Calculated properties

We ran DFT (r2SCAN) on an In atom (bonded to 6 O; 3.86 Å from the defect) at an O vacancy holding one H (charge +1; as H on metal; the missing O was bonded to 3 In and 1 Zn; nearest metals Zn at 1.8 Å, In at 2.1 Å, In at 2.5 Å, In at 2.6 Å and Zn at 3.6 Å) in a-In–Ga–Zn–O with cation ratio In:Ga:Zn = 3:1:2 (remark: such values missed their lab check, which had only other elements; a learned potential made the glass) and found that its quadrupole coupling C_Q of ¹¹⁵In is -273 MHz and its field-gradient asymmetry η is 0.54. We ran DFT (r2SCAN) on an In atom (bonded to 5 O; 3.74 Å from the defect) at interstitial H (charge -1; as a hydroxyl; nearest metals Ga at 2.4 Å, Ga at 2.5 Å, Zn at 2.5 Å, Zn at 2.7 Å and In at 2.9 Å) in a-InGaZnO₄ at a low density of 5.53 g/cm³ (remark: such values missed their lab check, which had only other elements; a learned potential made the glass; metals trap two of the electrons, and in HSE06 such forms are almost never as stable as charge +1; includes a lasting rearrangement of the glass) and found that its quadrupole coupling C_Q of ¹¹⁵In is -163 MHz and its field-gradient asymmetry η is 0.78. When an In atom (bonded to 6 O at 2.07 to 2.40 Å) in indium gallium oxide (amorphous, 3 In per 1 Ga) (defect-free, quenched sample 3) is calculated with r²SCAN with semicore states (remark: such values missed their lab check, which had only other elements; a learned potential made the glass), the quadrupole coupling C_Q of ¹¹⁵In is 217 MHz. When an In atom (bonded to 6 O; 2.72 Å from the defect) at an O vacancy (charge +2; the missing O was bonded to 4 In; nearest metals In at 2.1 Å, In at 2.3 Å, In at 2.6 Å, In at 2.7 Å and Zn at 3.0 Å) in indium zinc oxide (amorphous, 1 In per 1 Zn) is calculated with LAK on r²SCAN geometries (remark: such values missed their lab check, which had only other elements; a learned potential made the glass; includes a lasting rearrangement of the glass), the quadrupole coupling C_Q of ¹¹⁵In is 197 MHz. When an In atom (bonded to 5 O; to 6 O without the defect; 2.35 Å from the defect) at an O vacancy holding one H (charge +1; as H on metal; the missing O was bonded to 3 In; nearest metals In at 2.1 Å, In at 2.2 Å, In at 2.3 Å, In at 3.5 Å and In at 3.8 Å) in a-In–Ga–Zn–O with cation ratio In:Ga:Zn = 10:1:1 is calculated with DFT (r2SCAN) (remark: such values missed their lab check, which had only other elements; a learned potential made the glass; the sign means little, as η is near 1), the quadrupole coupling C_Q of ¹¹⁵In is 178 MHz and the field-gradient asymmetry η is 0.91. We ran LAK on r²SCAN geometries on an In atom (bonded to 5 O; 3.54 Å from the defect) at interstitial H (charge -1; as a hydroxyl; nearest metals Ga at 2.5 Å, Zn at 2.7 Å, In at 2.7 Å, Zn at 3.1 Å and In at 3.2 Å) in a-In–Ga–Zn–O with cation ratio In:Ga:Zn = 4:1:1 (remark: such values missed their lab check, which had only other elements; a learned potential made the glass; it may ionize in a larger cell; metals trap two of the electrons, and in HSE06 such forms are almost never as stable as charge +1) and found that its quadrupole coupling C_Q of ¹¹⁵In is -236 MHz. We ran HSE06 on r²SCAN geometries on an In atom (neighbours O at 2.03, 2.03, 2.09, 2.34 and 2.40 Å; nearest metal Ga at 3.03 Å; 3.08 Å from the defect) at interstitial H (charge +1; as a hydroxyl; nearest metals Zn at 2.4 Å, In at 2.7 Å, In at 2.9 Å, In at 2.9 Å and In at 2.9 Å) in a-In–Ga–Zn–O with cation ratio In:Ga:Zn = 5:1:3 (remark: such values missed their lab check, which had only other elements; a learned potential made the glass; includes a lasting rearrangement of the glass) and found that its quadrupole coupling C_Q of ¹¹⁵In is 379 MHz and its field-gradient asymmetry η is 0.65. When an In atom (bonded to 5 O at 2.07 to 2.24 Å) in amorphous In-Zn oxide (In:Zn = 2:1) (defect-free, quenched sample 1) is calculated with DFT (r2SCAN) (remark: such values missed their lab check, which had only other elements; a learned potential made the glass), the quadrupole coupling C_Q of ¹¹⁵In is -297 MHz and the field-gradient asymmetry η is 0.77. When an In atom (bonded to 5 O; 3.73 Å from the defect) at an O vacancy (charge +2; the missing O was bonded to 1 In and 3 Zn; nearest metals Zn at 2.0 Å, Zn at 2.2 Å, In at 2.4 Å, Zn at 2.7 Å and Zn at 3.3 Å) in amorphous In-Zn oxide (In:Zn = 1:2) is calculated with DFT (r2SCAN) (remark: such values missed their lab check, which had only other elements; a learned potential made the glass; includes a lasting rearrangement of the glass), the quadrupole coupling C_Q of ¹¹⁵In is -218 MHz and the field-gradient asymmetry η is 0.45. We ran LAK on r²SCAN geometries on an In atom (bonded to 5 O; to 6 O without the defect; 2.40 Å from the defect) at an O vacancy holding two H (charge +2; as one H on metal and a hydroxyl; the missing O was bonded to 4 In; nearest metals In at 2.0 Å, In at 2.3 Å, In at 2.4 Å, In at 3.0 Å and In at 3.7 Å) in In₂O₃ in the amorphous phase (remark: such values missed their lab check, which had only other elements; a learned potential made the glass) and found that its quadrupole coupling C_Q of ¹¹⁵In is 187 MHz. We ran HSE06 on r²SCAN geometries on an In atom (bonded to 4 O; to 5 O without the defect; 3.08 Å from the defect) at an O vacancy (charge +2; the missing O was bonded to 2 In and 2 Zn; nearest metals Zn at 2.3 Å, In at 2.5 Å, Zn at 2.6 Å, In at 3.1 Å and In at 3.3 Å) in amorphous In-Ga-Zn oxide (In:Ga:Zn = 4:2:3) (remark: such values missed their lab check, which had only other elements; a learned potential made the glass) and found that its quadrupole coupling C_Q of ¹¹⁵In is 379 MHz.